Computed values

| formula | space group | case | theory | result |
|---|---|---|---|---|
| TiTaWMo | Cmm2 | -0.8% biaxial strain in the (010) plane | LDA | d_max from Ta to its first coordination shell 2.769 Å; out-of-plane strain ε⊥ for the (010) orientation 0.907 % |
| TaIrO4 | P21/c | at 5 GPa | r²SCAN | d_max from Ta to its first coordination shell 2.021 Å; volume change -1.594 % |
| orthorhombic TaNbNi6 | Pmm2 | - | GGA-PBE | d_max from Ta to its first coordination shell 2.639 Å |
| orthorhombic TaNi3Cu3Ga | Pmmm | at 4 GPa | GGA-PBEsol | d_max from Ta to its first coordination shell 2.646 Å; volume change -1.941 % |